Q: What does HSE06 give for the (11-20) face of InGa$_3$PAs$_3$ (R3m) (4.0 Å film)?
A: The VBM depth below vacuum is 5.73 eV.

Task: estimate the GGA-PBEsol result for a (100) film of CuNiO$_2$ (about 7 Å thick (on the ordered crystal's own axes), with Na for the outermost Cu).
Answer: mean NN distance 1.945 Å, distance between the outermost atomic planes 5.974 Å and separation between a replacement atom and the closest atom in the rest of the thin film 2.242 Å

Task: estimate the LDA result for B substituting for Ge (site 5 of 5) in GeC (P3m1) (1 in 15) (remark: doubtful: it includes the strain energy of another functional's geometry).
Answer: substitutional energy 1.04 eV

Task: estimate the PET-OMat-S (machine-learned potential) result for La$_4$Cu$_4$AsP$_3$ (Imm2).
Answer: Hill shear modulus 62.97 GPa, VRH Young's modulus 153.7 GPa, highest zone-center phonon frequency of the computed cell 330.6 cm^-1, alloy formation enthalpy from the P63/mmc parent compounds LaCuP and LaCuAs 2.596 meV per atom, isotropic Poisson ratio (VRH) 0.221 and polycrystalline longitudinal sound velocity 5.152 km/s

Task: estimate the GGA-PBEsol result for the (110) face of Ag$_4$Cu (Pmmm) (6.8 Å film) (remark: doubtful).
Answer: D(E) averaged from about 0.2 eV below to about 0.2 eV above E$_F$ 0.346 states/eV per atom

Task: estimate the r2SCAN+D3(BJ)-ATM result for Au$_8$CuSn$_2$ (Immm).
Answer: D(E) averaged from about 0.4 eV below to about 0.4 eV above E$_F$ 0.295 states/eV per atom

Q: What does optB86b-vdW give for a substitutional potassium impurity at the sodium site ($\mathrm{K_{Na}}$) (site 1 of 2) in Na$_2$ZnO$_2$ (P2$_1$/c) (1 in 16)?
A: The calculated largest E$_g$ near the Fermi energy is 1.611 eV and the calculated E$_{gap}$ (HOMO-LUMO) is 1.611 eV.

Task: estimate the LDA result for a neutral Si vacancy (6-fold site) in Ni3Si4 (P-1) (35-atom cell).
Answer: D(E) averaged from about 0.4 eV below to about 0.4 eV above E$_F$ 0.374 states/eV per atom

Q: What does r2SCAN+rVV10 give for a substitutional hafnium impurity at the cobalt site ($\mathrm{Hf_{Co}}$) in Mn$_2$CoGe (F-43m) (1 in 8) (remark: doubtful)?
A: The D(E) averaged from about 0.4 eV below to about 0.4 eV above E$_F$ is 0.484 states/eV per atom, the spin polarization near E$_F$ is -25.47 % and the total magnetic moment per cell is 64.3 μB.

Task: estimate the HSE06 result for ScTeS (Cmcm).
Answer: D(E) averaged from about 0.4 eV below to about 0.4 eV above E$_F$ 0.196 states/eV per atom

Task: estimate the optB86b-vdW result for a neutral oxygen vacancy ($\mathrm{V_{O}}$) in dilithium peroxide (P-6m2) (48-atom cell, O-rich) (remark: doubtful: it includes the strain energy of another functional's geometry).
Answer: E$_{form}$ 0.38 eV

Q: What does GFN1-xTB (tight binding) give for Si$_3$GeC$_6$ (Cm)?
A: The harmonic mean of the directional hole effective masses is 0.628 m0 and the alloy formation enthalpy from the Cm parent compounds Si$_2$C$_3$ and Ge$_2$C$_3$ is -52.42 meV per atom.

Q: What does HSE06 give for the (110) face of Ca$_8$RhAg$_2$ (C2/m) (10.0 Å film)?
A: The D(E) averaged from about 0.2 eV below to about 0.2 eV above E$_F$ is 0.566 states/eV per atom.

Task: estimate the GGA-PBEsol result for a substitutional manganese impurity at the iron site ($\mathrm{Mn_{Fe}}$) in Nb$_2$Fe (I4/mcm) (1 in 8).
Answer: D(E) averaged from about 0.4 eV below to about 0.4 eV above E$_F$ 1.199 states/eV per atom

Q: What does BEEF-vdW give for RhCo$_2$Al$_4$ (R-3m)?
A: The D(E) averaged from about 0.4 eV below to about 0.4 eV above E$_F$ is 0.580 states/eV per atom.

Task: estimate the r²SCAN result for the (110) face of Nb$_5$CrMn$_4$ (P4/mmm) (8.6 Å film).
Answer: specific surface energy 2.31 J m⁻²